Simulation summary

Crystal  Space group  Theory  Result
Cu2PdAlSe4  No. 121  r2SCAN  nearest-neighbour bond length d(Cu–Se) 2.38 Å; nearest-neighbour bond length d(Al–Se) 2.40 Å; nearest-neighbour bond length d(Pd–Se) 2.48 Å
KCdSbSe3  No. 11  r²SCAN+rVV10  nearest-neighbour bond length d(Sb–Se) 2.59 Å; nearest-neighbour bond length d(Cd–Se) 2.65 Å; nearest-neighbour bond length d(K–Se) 3.32 Å
ordered BaSe0.75S0.25  No. 65  r²SCAN+rVV10  nearest-neighbour bond length d(Ba–S) 3.24 Å; nearest-neighbour bond length d(Ba–Se) 3.28 Å
FeCo5Al4  No. 123  r2SCAN  nearest-neighbour bond length d(Fe–Co) 2.43 Å; nearest-neighbour bond length d(Co–Al) 2.45 Å